{"compound": "(213̄3) twinning boundary in Zr (hcp)", "method": "DFT (r2SCAN)", "remark": "may depend on the cell's size", "nearest-neighbor Zr-Zr distance (shortest) [angstrom]": 2.92}